We ran ωB97M-V/SMD//B3LYP-D4 on the fourth transition state in the aqueous cleavage of the Si-N bond of Si(NH2)2(OH)-N(SiH3)2 (a cluster model of silicon nitride) by two HF (3 further explicit waters, etchant at 1 mol/L, its parts already together, associative path; at this point: 2 H transfers) and found that its Si-N Wiberg bond order (bond to the leaving group) is 0.46, its intrinsic atomic orbital charge on the central Si is 1.84 e and its intrinsic atomic orbital charge on the leaving N is -1.11 e.
When the seventh transition state in the aqueous cleavage of the Si-N bond of Si(NH2)3-NHSi(OH)3 (a cluster model of silicon nitride) by HF with H3O⁺ (3 further explicit waters, etchant at 1 mol/L, its parts already together, associative path; at this point: Si-N breaks) is calculated with ωB97M-V/SMD//B3LYP-D4, the Si-N Wiberg bond order (bond to the leaving group) is 0.11, the intrinsic atomic orbital charge on the central Si is 1.82 e and the intrinsic atomic orbital charge on the leaving N is -1.03 e.
We ran ωB97M-V/SMD//B3LYP-D4 on the third transition state in the aqueous cleavage of the Si-N bond of Si(NH2)2-NH in the ring Si(NH2)2NH(SiH2NH)3 (a cluster model of silicon nitride) by H3PO4 (3 further explicit waters, etchant at 1 mol/L, associative path; at this point: Si-N breaks) and found that its Si-N Wiberg bond order (bond to the leaving group) is 0.12, its intrinsic atomic orbital charge on the central Si is 1.79 e and its intrinsic atomic orbital charge on the leaving N is -1.00 e.
We ran ωB97M-V/SMD//B3LYP-D4 on the third transition state in the aqueous cleavage of the Si-N bond of Si(NH2)3-NHSiF3 (a cluster model of silicon nitride) by HF with H3O⁺ (3 further explicit waters, etchant at 1 mol/L, its parts already together, associative path; at this point: Si-O forms) and found that its Si-N Wiberg bond order (bond to the leaving group) is 0.67, its intrinsic atomic orbital charge on the central Si is 1.79 e, its intrinsic atomic orbital charge on the leaving N is -1.23 e and its Si-O Wiberg bond order (forming bond) is 0.09.
We ran ωB97M-V/SMD//B3LYP-D4 on the second activated complex formed as H3PO4 breaks the Si–N bond of Si(NHSiH3)(NH2)2–NH2 (a cluster mimicking silicon nitride) in aqueous medium (3 further explicit waters, etchant at 1 mol/L, associative path; at this point: 2 H transfers) and found that its Si-N Wiberg bond order (bond to the leaving group) is 0.72 and its intrinsic atomic orbital charge on the leaving N is -0.98 e.
We ran ωB97M-V/SMD//B3LYP-D4 on the first transition state in the aqueous cleavage of the Si-N bond of Si(CH3)(NH2)2-NHSiH3 (a cluster model of SiCN) by HF with HCl (3 further explicit waters, etchant at 1 mol/L, its parts already together, associative path; at this point: Si-F forms) and found that its Si-N Wiberg bond order (bond to the leaving group) is 0.92, its intrinsic atomic orbital charge on the central Si is 1.70 e, its intrinsic atomic orbital charge on the leaving N is -1.17 e and its Si-F Wiberg bond order (forming bond) is 0.07.
When the second transition state in the aqueous cleavage of the Si-N bond of SiF3-NHBH2 (a cluster model of SiBN) by HF2⁻ (3 further explicit waters, etchant at 1 mol/L, associative path; at this point: H transfer) is calculated with ωB97M-V/SMD//B3LYP-D4, the Si-N Wiberg bond order (bond to the leaving group) is 0.51, the intrinsic atomic orbital charge on the central Si is 2.05 e and the intrinsic atomic orbital charge on the leaving N is -0.93 e.